| Crystal | Theory | Remark | Result |
|---|---|---|---|
| bond scission of adsorbed CH<sub>2</sub>CHCH<sub>2</sub> that gives CH<sub>2</sub>CCH<sub>2</sub>* and H* on ruthenium (0001) | harmonic transition-state theory on optB88-vdW//rev-vdW-DF2 | the same calculation in rev-vdW-DF2 missed its lab check on barriers | log10(k<sub>1</sub>/s⁻¹), forward step, T = 200 °C 10.1; log10(k<sub>1</sub>/s⁻¹), forward step, T = 300 °C 10.7; log10(k<sub>1</sub>/s⁻¹), forward step, T = 400 °C 11.1; log10(k<sub>rev</sub>/s⁻¹) at 300 °C, per site at unit coverages 8.7 |
| bond scission of adsorbed N<sub>2</sub>O that gives NO* and N* on iridium (111) | harmonic transition-state theory on r²SCAN+rVV10//rev-vdW-DF2 | the same calculation in rev-vdW-DF2 missed its lab check on barriers | log10(k<sub>1</sub>/s⁻¹), forward step, T = 200 °C 9.1; log10(k<sub>1</sub>/s⁻¹), forward step, T = 300 °C 9.8; log10(k<sub>1</sub>/s⁻¹), forward step, T = 400 °C 10.3; log10(k<sub>rev</sub>/s⁻¹) at 300 °C, per site at unit coverages -2.3; log10 of the reaction probability per gas-surface collision at 300 °C -0.3 |
| bond scission of adsorbed SiSiSi that gives Si<sub>2</sub>* and Si* on rhodium (111) | harmonic transition-state theory on optB88-vdW//rev-vdW-DF2 | the same calculation in rev-vdW-DF2 missed its lab check on barriers; an adsorbate's atoms are at most weakly bonded to each other | log10(k<sub>1</sub>/s⁻¹), forward step, T = 200 °C 11.6; log10(k<sub>1</sub>/s⁻¹), forward step, T = 300 °C 11.8; log10(k<sub>1</sub>/s⁻¹), forward step, T = 400 °C 11.9; log10(k<sub>rev</sub>/s⁻¹) at 300 °C, per site at unit coverages 10.7 |
| reaction MoH2(Cp)* → MoH2* + (Cp)* on Mo(110) | harmonic transition-state theory on optB88-vdW//rev-vdW-DF2 | the same calculation in rev-vdW-DF2 missed its lab check on barriers | log10(k<sub>1</sub>/s⁻¹), forward step, T = 200 °C 8.5; log10(k<sub>1</sub>/s⁻¹), forward step, T = 300 °C 9.3; log10(k<sub>1</sub>/s⁻¹), forward step, T = 400 °C 9.8; log10(k<sub>rev</sub>/s⁻¹) at 300 °C, per site at unit coverages 9.8 |
| loss of one H atom from adsorbed CH<sub>2</sub>CH to the Al/Sc-terminated Al<sub>3</sub>Sc(111) surface, leaving CH<sub>2</sub>C* and H* | harmonic transition-state theory on optB88-vdW//rev-vdW-DF2 | the same calculation in rev-vdW-DF2 missed its lab check on barriers | log10(k<sub>1</sub>/s⁻¹), forward step, T = 200 °C 3.8; log10(k<sub>1</sub>/s⁻¹), forward step, T = 300 °C 5.6; log10(k<sub>1</sub>/s⁻¹), forward step, T = 400 °C 6.8; log10(k<sub>rev</sub>/s⁻¹) at 300 °C, per site at unit coverages 3.1 |
| reaction CoCp(CO)2* + O* → Co(cyclo[CCHCHCHCH])(CO)2* + OH* on Co(0001) | harmonic transition-state theory on optB88-vdW//rev-vdW-DF2 | the same calculation in rev-vdW-DF2 missed its lab check on barriers | log10 of the forward rate constant in site⁻¹ s⁻¹ at 200 °C and unit coverages 0.6; log10 of the forward rate constant in site⁻¹ s⁻¹ at 300 °C and unit coverages 2.8; log10 of the forward rate constant in site⁻¹ s⁻¹ at 400 °C and unit coverages 4.3; log10(k<sub>rev</sub>/s⁻¹) at 300 °C, per site at unit coverages 4.2 |
| SiH<sub>4</sub>_ads + F_ads → SiH<sub>3</sub>_ads + HF_ads on the Si termination of hexagonal MoSi<sub>2</sub>(10-11) | harmonic transition-state theory on RPBE//rev-vdW-DF2 | - | log10 of the forward rate constant in site⁻¹ s⁻¹ at 200 °C and unit coverages -6.5; log10 of the forward rate constant in site⁻¹ s⁻¹ at 300 °C and unit coverages -3.4; log10 of the forward rate constant in site⁻¹ s⁻¹ at 400 °C and unit coverages -1.2; log10(k<sub>rev</sub>/s⁻¹) at 300 °C, per site at unit coverages 2.0 |
| loss of one H atom from adsorbed CH<sub>2</sub> to the Al/Ni-terminated NiAl(110) surface, leaving CH* and H* | harmonic transition-state theory on r²SCAN+rVV10//rev-vdW-DF2 | the same calculation in rev-vdW-DF2 missed its lab check on barriers | log10(k<sub>1</sub>/s⁻¹), forward step, T = 200 °C 10.8; log10(k<sub>1</sub>/s⁻¹), forward step, T = 300 °C 11.2; log10(k<sub>1</sub>/s⁻¹), forward step, T = 400 °C 11.5; log10(k<sub>rev</sub>/s⁻¹) at 300 °C, per site at unit coverages 7.1 |
| SiHCH3* → SiCH3* + H* on Ni/Si-terminated NiSi(111) | harmonic transition-state theory on optB88-vdW//rev-vdW-DF2 | the same calculation in rev-vdW-DF2 missed its lab check on barriers; the surface itself rearranges; the saddle is mainly another motion than the bond's breaking | log10(k<sub>1</sub>/s⁻¹), forward step, T = 200 °C 8.2; log10(k<sub>1</sub>/s⁻¹), forward step, T = 300 °C 9.1; log10(k<sub>1</sub>/s⁻¹), forward step, T = 400 °C 9.6; log10(k<sub>rev</sub>/s⁻¹) at 300 °C, per site at unit coverages 2.0 |
| CH<sub>2</sub>CC* ⟶ CHCC* + H* at the Si-terminated (011) facet of PtSi (lattice constants b < a < c) | harmonic transition-state theory on r²SCAN+rVV10//rev-vdW-DF2 | the same calculation in rev-vdW-DF2 missed its lab check on barriers; the barrier may be too low, as DFT didn't follow the whole path | log10(k<sub>1</sub>/s⁻¹), forward step, T = 200 °C -4.8; log10(k<sub>1</sub>/s⁻¹), forward step, T = 300 °C -1.7; log10(k<sub>1</sub>/s⁻¹), forward step, T = 400 °C 0.5; log10(k<sub>rev</sub>/s⁻¹) at 300 °C, per site at unit coverages 3.3 |
| reaction Ti(CH3CH(CH3)O)2(NH3)* → Ti(CH3CH(CH3)O)(NH3)* + CH3CH(CH3)O* on N/Ti-terminated TiN(100) | harmonic transition-state theory on r²SCAN+rVV10//rev-vdW-DF2 | the same calculation in rev-vdW-DF2 missed its lab check on barriers | log10(k<sub>1</sub>/s⁻¹), forward step, T = 200 °C -3.5; log10(k<sub>1</sub>/s⁻¹), forward step, T = 300 °C -0.8; log10(k<sub>1</sub>/s⁻¹), forward step, T = 400 °C 1.1; log10(k<sub>rev</sub>/s⁻¹) at 300 °C, per site at unit coverages 11.4 |
| elementary step Al(C<sub>2</sub>H<sub>5</sub>)<sub>3</sub>Br* + * → Al(C<sub>2</sub>H<sub>5</sub>)<sub>3</sub>* + Br* on Al<sub>3</sub>Ti(110) with Al termination | harmonic transition-state theory on r²SCAN+rVV10//rev-vdW-DF2 | the same calculation in rev-vdW-DF2 missed its lab check on barriers; a reactant or product has no intact minimum | log10(k<sub>1</sub>/s⁻¹), forward step, T = 200 °C 8.5; log10(k<sub>1</sub>/s⁻¹), forward step, T = 300 °C 9.3; log10(k<sub>1</sub>/s⁻¹), forward step, T = 400 °C 9.9 |
| reaction of adsorbed Al(CH<sub>3</sub>CH(CH<sub>2</sub>)CH<sub>3</sub>)3 with adsorbed IrCl(CO)<sub>3</sub> to give adsorbed Al(CH<sub>3</sub>CH(CH<sub>2</sub>)CH<sub>3</sub>)3Cl and Ir(CO)<sub>3</sub> on the Al/Ir-terminated (110) surface of IrAl | harmonic transition-state theory on rev-vdW-DF2 | this method missed its lab check on barriers; only an estimate, as no saddle converged | log10 of the forward rate constant in site⁻¹ s⁻¹ at 200 °C and unit coverages 9.8; log10 of the forward rate constant in site⁻¹ s⁻¹ at 300 °C and unit coverages 10.2; log10 of the forward rate constant in site⁻¹ s⁻¹ at 400 °C and unit coverages 10.6 |
| SiCl<sub>2</sub>F<sub>2</sub>* dissociation to SiClF<sub>2</sub>* + Cl* over the Ru/Si-terminated CsCl-type RuSi(110) slab | harmonic transition-state theory on optB88-vdW//rev-vdW-DF2 | the same calculation in rev-vdW-DF2 missed its lab check on barriers | log10(k<sub>1</sub>/s⁻¹), forward step, T = 200 °C 4.1; log10(k<sub>1</sub>/s⁻¹), forward step, T = 300 °C 5.4; log10(k<sub>1</sub>/s⁻¹), forward step, T = 400 °C 6.3; log10(k<sub>rev</sub>/s⁻¹) at 300 °C, per site at unit coverages -1.9; log10 of the reaction probability per gas-surface collision at 300 °C -7.3 |
| the reaction SiHI2* → SiI2* + H* on Si-terminated ZrSi2(021) (axes c < a < b) | harmonic transition-state theory on r²SCAN+rVV10//rev-vdW-DF2 | the same calculation in rev-vdW-DF2 missed its lab check on barriers | log10(k<sub>1</sub>/s⁻¹), forward step, T = 200 °C 7.3; log10(k<sub>1</sub>/s⁻¹), forward step, T = 300 °C 8.3; log10(k<sub>1</sub>/s⁻¹), forward step, T = 400 °C 9.0; log10(k<sub>rev</sub>/s⁻¹) at 300 °C, per site at unit coverages 3.9 |
| breakdown of CCCCC already adsorbed on Si-terminated Mo<sub>3</sub>Si(110) into CCCC* and adsorbed C | harmonic transition-state theory on rev-vdW-DF2 | this method missed its lab check on barriers; the barrier may be far too high, as the path may not begin at the reactant's lowest pose | log10(k<sub>1</sub>/s⁻¹), forward step, T = 200 °C -1.2; log10(k<sub>1</sub>/s⁻¹), forward step, T = 300 °C 1.3; log10(k<sub>1</sub>/s⁻¹), forward step, T = 400 °C 3.0; log10(k<sub>rev</sub>/s⁻¹) at 300 °C, per site at unit coverages 9.3 |